Simulation summary

At the RPBE on rescaled PBEsol geometries level, the molybdenum impurity atom on the (110) facet of tungsten (W) (Im$\bar{3}$m) (substitutional Mo on a top-layer W site at the step foot of unreconstructed vicinal (5 4 $\bar{1}$), 11.6 Å wide terraces, one Mo every 8.2 Å along the [1$\bar{1}$1] step direction) shows a magnetic moment of Mo of 0.0 μB. According to DD-PBE0 on HSE06 geometries, La replacing Hf next to an O-site vacancy (La$_{\mathrm{Hf}}$–V$_{\mathrm{O}}$) in HZO (HfZrO$_{4}$) (Pc) (polar orthorhombic phase, Hf and Zr in alternate (001) planes, charge -2, spin 1/2, on the O site with 2 Hf and 1 Zr at a mean 2.11 Å, about C1 symmetry, nucleus: Zr with 7 O at 2.04 to 2.33 Å, 6.19 Å from the atom with the most spin) (remark: not checked against measurements) has a quadrupole coupling eQVzz/h of ⁹¹Zr of 35.8 MHz. According to B3LYP-D4/C-PCM, the transition state in the aqueous oxidation of the Si-Ge bond of SiH2(GeH3)-GeH3 (a cluster model of SiGe) by Cl2 (3 further explicit waters, etchant at 1 mol/L, one-step oxidation; at this point: Si-Cl forms, Ge-Cl forms, Si-Ge breaks and Cl-Cl breaks) has a Si-Ge distance (bond to the leaving group) of 2.580 Å, a magnitude of the imaginary frequency of 190 cm-1, a Si-Cl distance (forming bond) of 2.635 Å and an angle between the forming bond and the bond to the leaving group of 67 degrees. At the ωB97X-D3(BJ) level, gaseous Cu(CH3O)(cod) (cod: 1,5-cyclooctadiene) shows a dipole moment of 5.97 D. According to TASK on r²SCAN geometries, molybdenum-doped GeO$_{2}$ in the rutile (P42/mnm) structure (Mo on 6.25% of Ge sites, 2.2×10²¹ Mo atoms per cm³) (periodic neutral impurities, r2SCAN lattice of the undoped host, spin-orbit coupling neglected) (remark: not checked against measurements) has a share of the conduction band edge on Mo of 0.9 % and a spin splitting of the conduction band edge (minority minus majority) of 0.037 eV. At the r²SCAN on HSE06 geometries level, Y replacing Al next to Y replacing Al (Y$_{\mathrm{Al}}$–Y$_{\mathrm{Al}}$) in α-alumina (charge +1, spin 1/2, about C1 symmetry, nucleus: Y with 8 O at 2.07 to 3.00 Å, part of the defect, 4.12 Å from the atom with the most spin) (remark: the isotropic part lacks core polarization) shows an isotropic ⁸⁹Y hyperfine coupling a of -9.47 MHz and an axial ⁸⁹Y hyperfine coupling b (A∥ = a + 2b) of -5.20 MHz. At the GGA-PBEsol level, the tungsten impurity atom on the (111) facet of rhodium (Rh) (Fm$\bar{3}$m) (unreconstructed stepped (332) surface, 12.3 Å wide terraces, close-packed B steps with triangular microfacets, decorated with one W adatom every 8.0 Å along the edge) shows a magnetic moment of W of 0.0 μB. At the PBE0-D3(BJ)/SMD//B3LYP-D4 with no outer waters level, the aqueous conversion of [WOCl(OH)3(H2O)]⁻ (distorted octahedral, doublet) to [WOCl(OH)3]⁻ (trigonal bipyramidal, doublet) (balanced by liquid water) (remark: not checked against measurements) shows a standard Gibbs energy change at 25 °C of -14.5 kJ/mol. At the LAK on r²SCAN geometries level, a Ga atom (bonded to 4 O; 3.98 Å from the defect) at interstitial H (charge -1; as H on metal; nearest metals Ga at 1.6 Å, In at 2.1 Å, Zn at 2.9 Å, Zn at 3.4 Å and Zn at 3.4 Å) in amorphous 1:2:1 indium-gallium-zinc oxide (remark: such values missed their lab check; a learned potential made the glass; usually not the lowest form at this charge; includes a lasting rearrangement of the glass) shows a quadrupole coupling C_Q of ⁷¹Ga of 13.7 MHz. According to rev-vdW-DF2, the reaction Mo(PhEt)2(g) + 32 H2O(g) → Mo(s) + 16 CO2(g) + 42 H2(g) (PhEt: ethylbenzene) (remark: this method missed its lab check, putting depositions too far uphill) has an electronic reaction energy of 15.38 eV, a reaction free energy with each gas at 1 bar (200 °C) of -4.85 eV, a reaction free energy with each gas at 1 bar (300 °C) of -7.52 eV and a reaction free energy with each gas at 1 bar (400 °C) of -10.31 eV. At the RPBE on rescaled r²SCAN geometries level, a freestanding 0.44-nm-diameter nanowire oriented along the [110] direction of Ru$_{2}$Al$_{3}$ (I4/mmm) (5-atom Al$_{3}$Ru$_{2}$ repeat unit) (remark: functionals differ widely on its moments; its moments gain little, and may vanish with more k-points) shows a largest atomic magnetic moment of 0.26 μB, a lowest atomic magnetic moment (negative if opposed to the largest) of -0.01 μB and a net sum of the atomic magnetic moments (per 5-atom cell) of 0.44 μB. At the RPBE + harmonic transition-state theory on rescaled r²SCAN geometries and vibrations level, Cl diffusing interstitially in Ti$_{2}$AlC (P6$_{3}$/mmc) (slowest direction, parallel to [001]) (remark: not checked against measurements; one saddle of the network is mostly a move of host atoms, with an assumed prefactor; a lower path may have been missed; most of the impurity would be trapped at vacancies, so a measured diffusivity would be lower) shows a log10 of the diffusivity in m²/s (100 °C) of -67.1, a log10 of the diffusivity in m²/s (400 °C) of -39.9, a log10 of the diffusivity in m²/s (800 °C) of -27.3, an activation energy of diffusion (Arrhenius slope at 400 °C) of 4.51 eV and a log10 of the diffusion prefactor D0 in m²/s (400 °C) of -6.1. At the r²SCAN level, Bi_i in amorphous Ti$_{37}$Al$_{27}$C$_{36}$ (initial guess: largest voids, structure relaxed, mean across sites) (remark: a learned potential made the glass) shows a magnetic moment of Bi (at rest) of 0 μB and a distance from Bi to its nearest atom (at rest) of 2.73 Å. At the G0W0@ωB97X-D3(BJ)//ωB97X-D3(BJ) level, gaseous MnCp(CO)(NCMe) (name: (acetonitrile)(carbonyl)(cyclopentadienyl)manganese) (remark: not checked against measurements; a ground state's spin is unsure) shows a binding energy of occupied level 25 (counted from the highest, with levels of like energy grouped) of 32.3 eV. At the r²SCAN+rVV10 level, Zn_2/m-HfO$_{2}$($\bar{1}$11) with 2.3 terminal OH/nm² and 2.3 bridging OH/nm² (energetically preferred flat adsorption geometry) shows a shortest Zn-Zn distance within the cluster of 2.65 Å, a shortest distance to a surface O atom of 2.13 Å, a net Bader charge on the cluster of 0.16 e, a net Hirshfeld spin moment on the cluster of 0.0 μB and an adhesion energy against the free cluster frozen in this shape (positive if bound) of 1.01 eV. At the RPBE on r²SCAN geometries level, titanium impurity atoms dissolved in hafnium (Hf) (P6$_{3}$/mmc) (remark: the same calculation in r2SCAN missed its lab check on differences between solutes) shows an equilibrium activation energy of diffusion by vacancies, from its most stable site of 3.16 eV.